{"formula": "V2IrRh", "sg": "Cmmm", "case": "1 + 1 superlattice", "xc": "DFT-r2SCAN", "average distance from Rh to its 13 nearest neighbors [Å]": 2.724}